formula, system, functional, remark, result
Al₂O₃/Al₀.₂₅Ga₀.₇₅N(0001) interface with a nearby aluminum vacancy, "d = 0.8 Å from interface 1 into Al₀.₂₅Ga₀.₇₅N, (0001) Ga-face of Al₀.₂₅Ga₀.₇₅N abutting Al₂O₃, NN: 3 N + 1 O", HSE06, one site in one model; a metastable level; includes a wider rearrangement of the stack; not converged with the cell's size; a broken-symmetry spin state; this method missed its lab check, thermodynamic charge-state transition energy (+1/0) from the valence band top of Al₀.₂₅Ga₀.₇₅N 2.55 eV; trap level (+1/0) below E_C of Al₀.₂₅Ga₀.₇₅N 1.17 eV; +1/0 trap level above the valence band edge of amorphous Al₂O₃ 2.77 eV; depth of the (+1/0) defect level below the conduction band edge of amorphous Al₂O₃ 2.67 eV
N on O's site near the interface of SiO2 on the polar faces of Al0.25Ga0.75N, "5.5 Å into the amorphous SiO2 from interface 2, the N face, (000-1), of Al0.25Ga0.75N against SiO2, at a site bonded to 2 Si", r2SCAN, one site in one model; not converged with the cell's size; the same calculation in HSE06 missed its lab check, thermodynamic charge-state transition energy (+2/+1) from the valence band top of Al₀.₂₅Ga₀.₇₅N 0.74 eV
"Se_N substitutional at an N dangling-bond site with two Si and one Ga neighbour, near a Si₃N₄/polar-face Al₀.₂₅Ga₀.₇₅N interface", "1.3 Å inside a-Si₃N₄, from interface 1, the metal face (0001) of Al₀.₂₅Ga₀.₇₅N against Si₃N₄", HISS, one site in one model; a metastable level in HSE06; the same calculation in HSE06 missed its lab check, thermodynamic charge-state transition energy (+1/0) from the valence band top of Al₀.₂₅Ga₀.₇₅N 1.51 eV